First-principles data

crystalline InGaZnO4 (R3m) at a substitutional Sn doping level of 1.4×10²¹/cm³ (Zn-site fraction 11.1%), crystalline, Ga and Zn in distinct layers, ordered neutral dopants, lattice constants fixed at pristine r2SCAN values, SOC neglected by LAK on r2SCAN geometries (remark: not checked against measurements; its carriers just fill a band of the ordered array, and might be free in a random alloy) => shift of the valence band edge on doping (aligned at the host's cores) -0.159 eV, spectral weight kept by the valence band edge 86 %, share of the valence band edge on Sn 0.2 %, shift of the conduction band edge on doping (aligned at the host's cores) -0.314 eV, spectral weight kept by the conduction band edge 90 %, share of the conduction band edge on Sn 8.7 %